DFT results

Calculations on the W interstitial in Si (elemental silicon) (charge +1, spin 1/2, about C3v symmetry, nucleus: Si with 4 Si at 2.34 to 2.47 Å and 1 W at 2.44 Å, 2.44 Å from the atom with the most spin, mean of 3 alike) with DD-PBE0 on HSE06 geometries (remark: sensitive to the k-mesh; the isotropic part lacks core polarization) yield an isotropic HFCC of ²⁹Si of 2.74 MHz and an anisotropic ²⁹Si hyperfine constant b (A∥ = a + 2b) of -1.72 MHz.